Computed values

Calculations on the band of the torsion of OH bonded to Si (one mode per cell) at the reacting site after the step Mg-O-H* + HfCl4 → Mg-O-HfCl3* + HCl (earlier: MgCp2 binds at O-H and loses Cp as CpH, then H2O replaces the grafted group's Cp with OH, releasing CpH) on α-cristobalite SiO2(101) with a single-silanol density of 4.9 nm⁻² (1.6 nm² per periodic cell) with r²SCAN+rVV10 (remark: such values missed their lab check in r2SCAN+rVV10; the product may have lower forms; less sure, as it couples to atoms that were held) yield a harmonic wavenumber of 455 cm-1 and a harmonic wavenumber with D in place of H of 335 cm-1.